Sb8Se3 in R-3m, (01-18) surface plane by r2SCAN+D4 (remark: perhaps lowered by a distortion) → surface energy γ 0.46 J/m2
In2CaNaS4 in Imma by r2SCAN meta-GGA → current spin polarisation (positive for majority spin) 0.00 %, smallest unscreened plasma frequency for any polarisation direction 0.93 eV, maximum plasma frequency over all directions 1.44 eV, resistivity × mean free path (ρλ) 102.6 10⁻¹⁶ Ω m², best-axis ρλ product 71.8 10⁻¹⁶ Ω m², ρ_0λ along the worst transport axis 160.7 10⁻¹⁶ Ω m²
Cs3(P2O2F10)(PF6) in P-1, element: O by the Bethe-Salpeter equation for an X-ray absorption spectrum (on r2SCAN's bands) → X-ray absorption cross section at the first maximum of the oxygen K edge from the Bethe–Salpeter equation 5.64 Mb
WZnN2 in P3m1 by HSE06 hybrid DFT → computed band-gap energy 0.41 eV
GeSi5 in Pmma by Boltzmann equation in r2SCAN+rVV10 → coherence fraction κ_C/(κ_P + κ_C) at 300 K from r2SCAN BTE calculations 0.00 %, r2SCAN Boltzmann-transport lattice thermal conductivity anisotropy (highest/lowest direction) at 300 K 2.14, lowest directional κ_L at 300 K (r2SCAN, phonon BTE) 32.75 W m-1 K-1, mean fractional phonon linewidth at T = 300 K from r²SCAN Boltzmann transport calculations 0.30 %, direction-averaged lattice thermal conductivity κ_L at 300 K from dispersion-corrected r2SCAN 55.6 W m-1 K-1
Sc7Ti4N12 in P-1 by DFT (PBEsol) → volumetric mass density 4.50 g cm⁻³, energy above the lowest-energy combination of other phases 46 meV/atom, N(E_F) 0.11 per eV per atom
LuS2 in Pnma, (001) surface plane by r2SCAN+rVV10 (remark: perhaps lowered by a distortion) → surface energy γ 0.70 J/m2
IrInNa2S4 in P4122 by TASK → computed TASK lowest direct band gap minus fundamental band gap 0.04 eV
Re2TaTi in Fm-3m, (210) surface plane by r2SCAN meta-GGA → surface energy γ 3.59 J/m2
wurtzite CdO in P63mc by a switching path (energies and Berry phases in r2SCAN) → ideal polarisation reversal field 11.6 MV/cm
ZnBeTe2 in I-42d, temperature: 300, mass of: Zn, mass: 9.0 by Boltzmann equation in r2SCAN, with Zn's mass set to 9 → orientation-averaged phonon thermal conductivity at 300 K from the Boltzmann transport equation using r²SCAN and a modified mass for one element 33.78 W m-1 K-1, r2SCAN Boltzmann-transport lattice thermal conductivity κ_l along the best-conducting direction at 300 K after mass substitution on one element 34.71 W m-1 K-1, lowest directional κ_L at 300 K (r2SCAN, phonon BTE, mass of one element altered) 31.91 W m-1 K-1, lattice thermal conductivity anisotropy κ_max/κ_min at 300 K with one element's mass changed (BTE, r2SCAN) 1.09, mean phonon thermal conductivity of the isotopically pure crystal at 300 K from the Boltzmann transport equation in r2SCAN, with the mass of one element altered 41.48 W m-1 K-1, mean phonon Γ/ω at 300 K (r2SCAN BTE, atomic mass of one species altered) 0.55 %
In3O in P-3m1 by r2SCAN meta-GGA → volumetric mass density 7.08 g cm⁻³, cohesion energy 3.25 eV per atom, N(E_F) 0.27 per eV per atom